According to LC-ωPBE, CaS2C2O6H6 (space group R-3, #148) has a theoretical bandgap of 12.2 eV.

According to DFT-HSE06, AgCrP2S6 (space group P2/c, #13) (remark: not the ground state) has a total magnetic moment per atom of 0.3 Bohr magnetons per atom.

According to DFT-r2SCAN, SrO (space group P6_3/mmc, #194) (-1% biaxial strain in the (11-20) plane) has a harmonic mean of the directional hole effective masses of 0.841 m₀, a median of the optical transition energies of 9.095 eV, a strain energy per atom of 2.303 meV atom⁻¹ and a ⟨σ∥⟩ (tension positive) of -1.998 GPa.

When unstrained Ni (Fm-3m) is measured, the saturation moment per atom is 0.604 μB (extrapolated to 0 K). According to vdW-DF-cx, Ni (space group Fm-3m, #225) (+1.5% uniaxial strain along [111], other dimensions held) has a total magnetic moment per atom of 0.6 Bohr magnetons per atom.

In experiments on unstrained ZnSe (wurtzite, P63mc), the band gap is 2.8 eV (0 K, direct). According to r²SCANh, hexagonal ZnSe (+3% uniaxial strain along [11-20], other dimensions held) has a theoretical lowest direct band-gap energy E_dir of 2.285 eV.

At the r²SCAN+D3(BJ) level, C16H15 (space group P-1) shows a theoretical lowest direct band-gap energy E_dir of 1.157 eV.

According to DFT-PBEsol, KIrSe2 (space group R-3m) (remark: doubtful) has an average ε∞ of 10.81 and a long-wavelength refractive index n∞ averaged over polarisation directions of 3.288.

According to DFT (LDA), Co3CuAl3 (space group R3m, #160) has a total magnetic moment per atom of 0.3 Bohr magnetons per atom.